Calculated properties

DFT-PBE predicts that a Ta dopant on a Re site (TaRe) in tetragonal ReMoO6 in P4/nmm, tetragonal (on 1 of 4 sublattice sites) (remark: doubtful) has a substitution energy E_sub of -3.34 eV.

DFT-PBEsol predicts that K substituting for Sr in SrCu4As2 in R-3m (1 in 4) has a substitution energy E_sub of 1.50 eV.

TPSS predicts that a Ga dopant on a Ge site (GaGe) (next to 1 Ge and 3 Si) in trigonal SnGe2Si5 in P3m1, trigonal (on 1 of 8 sublattice sites) (remark: doubtful: it includes the strain energy of another functional's geometry) has a substitution energy E_sub of -0.13 eV.

rev-vdW-DF2 gives an In dopant on a Pt site (InPt) (site 3 of 3) in trigonal Pt3Se4Te2 in P3m1, trigonal (on 1 of 12 sublattice sites) a substitution energy E_sub of -0.30 eV.